Simulation summary

Formula  Space group  System  Method  Remark  A_iso(¹³⁹La) [MHz]  ¹³⁹La dipolar hyperfine term A_dip (A∥ = A_iso + 2A_dip) [MHz]
hexagonal La2O3  P-3m1  Sr on La's site next to interstitial H, charge -1, spin 1/2, about Cs symmetry, nucleus: La with 7 O at 2.32 to 2.77 Å, 4.78 Å from the atom with the most spin, mean of 2 alike  r2SCAN on HSE06 geometries  this charge is never the stable one; the isotropic part lacks core polarization  29.7  4.32
ordered Hf0.5Zr0.5O2  Pc  La–Al complex (La_Hf–Al_Zr), polar orthorhombic phase, Hf and Zr in alternate (001) planes, charge -1, spin 1/2, about C1 symmetry, nucleus: La with 8 O at 2.32 to 2.77 Å, part of the defect, 2.49 Å from the atom with the most spin  DD-PBE0 on HSE06 geometries  this charge is never the stable one; the isotropic part lacks core polarization  42.2  18.5
monoclinic ZrO2  P21/c  La on Zr's site next to Nb on Zr's site, charge -1, spin 1/2, about C1 symmetry, nucleus: La with 7 O at 2.27 to 2.45 Å, part of the defect, 3.37 Å from the atom with the most spin  r2SCAN on HSE06 geometries  hardly checked against measurements for such a metal; the isotropic part lacks core polarization  0.04  0.55